compound	space group	case	theory	remark	dissolution energy of Cu at the rate-limiting saddle point (reference: bulk copper) [eV]
Ta (tantalum metal)	P42/mnm	copper interstitial migration	PBEsol on r2SCAN geometries	not checked against measurements	3.34